{"compound": "TaFeB4", "space_group": "P6/mmm", "system": "(11-20) surface, 6.2 Å film", "method": "DFT-PBEsol", "DOS near EF (about ±0.2 eV) [states/eV per atom]": 0.533, "spin polarisation in the vicinity of the Fermi level [%]": -21.15, "maximum local spin moment [Bohr magnetons]": 0.911}
{"compound": "Cu2Rh(0001) surface", "space_group": "#164", "system": "6.3 Å film", "method": "HSE12s", "DOS near EF (about ±0.2 eV) [states/eV per atom]": 0.471}
{"compound": "NiMg5(1 0 1) surface", "space_group": "#123", "system": "9.0 Å film", "method": "r2SCAN+rVV10", "remark": "doubtful", "DOS near EF (about ±0.2 eV) [states/eV per atom]": 0.468}
{"compound": "SnAuCa4N2", "space_group": "#38", "method": "DFT-PBEsol", "DOS near EF (about ±0.2 eV) [states/eV per atom]": 0.282, "Voigt–Reuss–Hill shear modulus [GPa]": 31.63, "E_VRH [GPa]": 79.86, "Hill-averaged Poisson ratio": 0.262, "longitudinal wave velocity of the polycrystalline aggregate [km s⁻¹]": 4.370, "speed of sound (shear waves, polycrystal) [km s⁻¹]": 2.481}
{"compound": "FeB-type LaSi", "space_group": "Pnma", "method": "DFT-PBEsol", "DOS near EF (about ±0.2 eV) [states/eV per atom]": 0.875}
{"compound": "Nb3W4Mo4", "space_group": "C2/m", "system": "(100) surface, 14.3 Å film", "method": "r2SCAN+D3(BJ)", "DOS near EF (about ±0.2 eV) [states/eV per atom]": 0.555}
{"compound": "NbRu3", "space_group": "P63/mmc", "system": "(0001) surface, 4.3 Å film", "method": "rVV10", "DOS near EF (about ±0.2 eV) [states/eV per atom]": 1.300}
{"compound": "AlW2(11-20) surface", "space_group": "#164", "system": "11.1 Å film", "method": "DFT-HSE06", "DOS near EF (about ±0.2 eV) [states/eV per atom]": 0.394}
{"compound": "Sn2Pd3Au2(0 0 1) surface", "space_group": "#12", "system": "13.1 Å film", "method": "r2SCAN+SOC", "DOS near EF (about ±0.2 eV) [states/eV per atom]": 0.363}
{"compound": "rock-salt CrN", "space_group": "Fm-3m", "system": "(001) surface, 6.1 Å film", "method": "DFT-r2SCAN", "remark": "not the ground state", "DOS near EF (about ±0.2 eV) [states/eV per atom]": 0.728, "spin polarisation in the vicinity of the Fermi level [%]": 97.19, "maximum local spin moment [Bohr magnetons]": 3.086}
{"compound": "PtVB", "space_group": "#63", "method": "HSEsol", "DOS near EF (about ±0.2 eV) [states/eV per atom]": 0.478}
{"compound": "GaPdMg(10-10) surface", "space_group": "#189", "system": "14.9 Å film", "method": "DFT-HSE06", "DOS near EF (about ±0.2 eV) [states/eV per atom]": 0.279}
{"compound": "WV2(10-10) surface", "space_group": "#164", "system": "11.0 Å film", "method": "DFT (LDA)", "DOS near EF (about ±0.2 eV) [states/eV per atom]": 1.322}
{"compound": "InZnLa2(1 1 0) surface", "space_group": "#123", "system": "8.0 Å film", "method": "r2SCAN+SOC", "DOS near EF (about ±0.2 eV) [states/eV per atom]": 0.964}
{"compound": "IrNb8", "space_group": "#139", "method": "r2SCAN+SOC", "DOS near EF (about ±0.2 eV) [states/eV per atom]": 0.813}
{"compound": "ScHf4N4", "space_group": "I4/m", "method": "MS-B86bl", "DOS near EF (about ±0.2 eV) [states/eV per atom]": 0.335}
{"compound": "PdRu5Zr6(0 0 1) surface", "space_group": "#71", "system": "13.8 Å film", "method": "DFT-HSE06", "DOS near EF (about ±0.2 eV) [states/eV per atom]": 0.502}
{"compound": "Sc4Rh3Cu", "space_group": "P4/mmm", "system": "(110) surface, 9.0 Å film", "method": "DFT-r2SCAN", "DOS near EF (about ±0.2 eV) [states/eV per atom]": 0.656}
{"compound": "Pd2Ti(0 0 1) surface", "space_group": "#139", "system": "4.3 Å film", "method": "DFT (LDA)", "DOS near EF (about ±0.2 eV) [states/eV per atom]": 1.036}
{"compound": "NiAu2Sn4", "space_group": "C2/m", "system": "(110) surface, 7.7 Å film", "method": "DFT-PBEsol", "DOS near EF (about ±0.2 eV) [states/eV per atom]": 0.497}
{"compound": "V2TiC2", "space_group": "#166", "method": "DFT-HSE06", "DOS near EF (about ±0.2 eV) [states/eV per atom]": 0.239}
{"compound": "SnTi4PN2(11-20) surface", "space_group": "#187", "system": "6.2 Å film", "method": "DFT-PBEsol", "DOS near EF (about ±0.2 eV) [states/eV per atom]": 0.555}
{"compound": "FeCo2Ni", "space_group": "P4mm", "system": "(110) surface, 7.0 Å film", "method": "DFT-PBEsol", "DOS near EF (about ±0.2 eV) [states/eV per atom]": 1.117, "spin polarisation in the vicinity of the Fermi level [%]": -65.59, "maximum local spin moment [Bohr magnetons]": 2.947}
{"compound": "Sn2Ni4YLa(11-20) surface", "space_group": "#187", "system": "4.3 Å film", "method": "DFT-r2SCAN", "DOS near EF (about ±0.2 eV) [states/eV per atom]": 0.567}
{"compound": "PbTe2(1 0 0) surface", "space_group": "#140", "system": "6.9 Å film", "method": "DFT-r2SCAN", "DOS near EF (about ±0.2 eV) [states/eV per atom]": 0.098}
{"compound": "Co5Mn(1 0 1) surface", "space_group": "#123", "system": "4.7 Å film", "method": "PBEsol+SOC", "DOS near EF (about ±0.2 eV) [states/eV per atom]": 1.180, "maximum local spin moment [Bohr magnetons]": 3.363, "highest atom-resolved orbital moment mL in absolute value [Bohr magnetons]": 0.110}
{"compound": "RuNb2", "system": "slab model of the (001) surface, about 10 Å thick, with V for the outermost Nb", "method": "DFT-PBEsol", "DOS near EF (about ±0.2 eV) [states/eV per atom]": 1.169, "spin polarisation in the vicinity of the Fermi level [%]": 24.53, "maximum local spin moment [Bohr magnetons]": 1.833}
{"compound": "Ni6AuZn5", "space_group": "P2/m", "system": "(001) surface, 6.2 Å film", "method": "r2SCAN+rVV10", "DOS near EF (about ±0.2 eV) [states/eV per atom]": 0.773}
{"compound": "Ru7Ta6(10-11) surface", "space_group": "#166", "system": "8.7 Å film", "method": "DFT-PBEsol", "DOS near EF (about ±0.2 eV) [states/eV per atom]": 0.943}
{"compound": "Nb5Te4", "space_group": "#87", "method": "SOGGA", "DOS near EF (about ±0.2 eV) [states/eV per atom]": 0.622}
{"compound": "AlGaIrCa(0 0 1) surface", "space_group": "#12", "system": "21.3 Å film", "method": "DFT-PBEsol", "DOS near EF (about ±0.2 eV) [states/eV per atom]": 0.582}
{"compound": "TcRb2Cl2I4(1 1 0) surface", "space_group": "#12", "system": "12.2 Å film", "method": "DFT-HSE06", "remark": "doubtful: the run may have ended in a false, metastable or unconverged electronic or spin state", "DOS near EF (about ±0.2 eV) [states/eV per atom]": 0.458}